Calculated properties

crystal, system, theory, remark, initial-state Ga 1s core-level binding energy shift relative to the Ga average in the defect-free film [eV], "Ga 1s binding energy shift in the initial-state approximation, relative to the same atom without the defect [eV]"
amorphous Ga-Zn oxide (Ga:Zn = 1:1), "Ga atom (bonded to 4 O; 3.05 Å from the defect) at an O vacancy (charge 0; the missing O was bonded to 2 Ga and 1 Zn; nearest metals Ga at 1.7 Å, Zn at 1.9 Å, Ga at 2.9 Å, Ga at 3.0 Å and Ga at 3.6 Å)", r2SCAN, not checked against measurements; a learned potential made the glass; includes a lasting rearrangement of the glass; with the core hole its sign may differ, 0.25, 0.14